Calculated properties

| compound | space group | method | lattice constant a [Å] | lattice constant c [Å] | density [g/cm³] | mean distance to the nearest neighbour [Å] |
|---|---|---|---|---|---|---|
| ordered Mg0.25Cd0.5Zn0.25S | R3m, No. 160 | DFT (r2SCAN) | 4.025 | 39.74 | 3.957 | 2.429 |